With DFT-r2SCAN, we obtain for LiFe3Ni3P4 (P-6m2) a ΔEf of -0.52 eV atom⁻¹.

With r2SCAN+U, we obtain for Ba₆Ni₃ScHfRuO₁₈ (R3m, No. 160) a ΔEf of -2.49 eV atom⁻¹.

With DFT-r2SCAN, we obtain for ZnIn₂SiN₄ (I4̄, No. 82) a ΔEf of -0.48 eV atom⁻¹.

Calculations on CoAl₃O₆ (R32, No. 155) with DFT-HSE06 yield a ΔEf of -2.68 eV atom⁻¹.

With DFT-r2SCAN, we obtain for Y5FeRu (Cc) a ΔEf of -0.08 eV atom⁻¹.

With DFT-r2SCAN, we obtain for ordered Ga₀.₅Al₁.₅O₃ (Cm, No. 8) a ΔEf of -2.99 eV atom⁻¹.

With r2SCAN+rVV10, we obtain for GeWO₅ (Cc, No. 9) a ΔEf of -2.06 eV atom⁻¹.

With DFT-r2SCAN, we obtain for Ga₄O₅ (Pc, No. 7) a ΔEf of -1.91 eV atom⁻¹.